Task: estimate the HSE12s result for La3Ru2Sn7 in P2/m, No. 10.
Answer: density of states N(E) averaged over approximately E_F ± 0.4 eV 0.503 states/eV per atom

Q: What does PBEsol give for NiCuAl in I4mm?
A: The formation energy from the elements is -0.36 eV/atom.

Q: What does PBEsol give for Ga-site Mn in hexagonal GaO3Y in P6_3cm, No. 185 (1/6 substitution)?
A: The energy of substitution is 0.57 eV.

Q: What does r²SCAN give for AgAu3Ga4Mg4Zr2 in Pm, No. 6?
A: The crystal density is 7.929 g/cm³, the average nearest-neighbour interatomic distance is 2.684 Å, the lattice parameter along the a axis is 7.602 Å, the b lattice parameter is 4.380 Å, the unit-cell parameter c is 8.311 Å and the interaxial angle β in the conventional cell is 107.9 °.

Task: estimate the PBEsol result for a neutral vacant Rb site in Cl6Rb2Tc in Fm-3m, No. 225 (36-atom host supercell, chemical potentials taken from the elemental phases).
Answer: defect formation enthalpy ΔH_f 3.85 eV

Task: estimate the r2SCAN+SOC result for Zr-site Ta in Ge3Hf3Zr2 in P6_3/mcm, No. 193 (1/8 substitution) (remark: doubtful: it includes the strain energy of another functional's geometry).
Answer: energy of substitution 0.56 eV

Task: estimate the r²SCAN result for a neutral Ga-on-Sb antisite defect in Ca4GaSb in P4/mmm, No. 123 (24-atom host supercell, chemical potentials taken from the elemental phases).
Answer: defect formation enthalpy ΔH_f 2.64 eV

Q: What does r²SCAN give for the (11-20) BaCuGeSr surface in R3m, No. 160 (6.5 Å thick film)?
A: The density of states N(E) averaged over approximately E_F ± 0.2 eV is 0.555 states/eV per atom.